DFT results

HSE03 gives Ge3S2Te [P-3m1] a calculated band gap Eg of 0.40 eV.